| Compound | Symmetry | Functional | Result |
|---|---|---|---|
| SeS7 | C2/c | r²SCAN+rVV10 | energy of formation 0.01 eV per atom |
| RuScSi | P-62m | r²SCAN | mean linear thermal expansion at 300 K in the full quasi-harmonic approximation by r2SCAN 8.5 10⁻⁶/K; share of the positive part of the expansion at 300 K that modes with a negative Grüneisen parameter cancel, by r2SCAN 0.00 % |
| Pt2CsS3 (0001) surface | R-3m | r²SCAN | surface energy 0.13 J/m² |
| CoMn2B2 | P4/mbm | r²SCAN | density 6.97 g/cm³; energy above competing phases 9 meV/atom; cohesive energy 5.12 eV/atom; states at Fermi level 0.34 per eV per atom |
| FeMn2SbO6 | Pc | r²SCAN | calculated band gap 0.87 eV |
| MnTi3B4 | Pm | r²SCAN | volume 10.0 Å³ per atom |
| Sr2BaO3 | Immm | r²SCAN | bulk modulus 86 GPa |
| Zr8Y2O19 (103) surface | P-4m2 | r²SCAN | surface energy 1.21 J/m² |